DFT results

Crystal	Case	Theory	Remark	Result
hydroxylated α-Al2O3(0001), with 15.3 bridging OH per nm²	reaction O-H* + (O)2TiCl2* → (O)3TiCl* + HCl (later ligand exchange; following O-H* + TiCl4 → O-TiCl3* + HCl and then O-H* + O-TiCl3* → (O)2TiCl2* + HCl; the grafted Ti is bonded to two O and one OH of the surface), 1.37 nm² cell	RPBE//r2SCAN+rVV10	not checked against measurements	ΔE_rxn (separated products) 0.46 eV
amorphous In-Ga-Zn oxide (In:Ga:Zn = 1:3:6)	Ga atom (bonded to 4 O; 3.78 Å from the defect) at an O vacancy with one H 2.9 Å away (charge -1; as H on metal; the missing O was bonded to 1 Ga and 2 Zn; the metals nearest to the vacant site are Ga at 1.5 Å, Zn at 1.7 Å, Zn at 1.8 Å, Zn at 2.7 Å and Ga at 3.3 Å)	LAK on r2SCAN geometries	such values missed their lab check; a learned potential made the glass; metals trap two of the electrons, and in HSE06 such forms are almost never as stable as charge +1	⁷¹Ga C_Q -7.8 MHz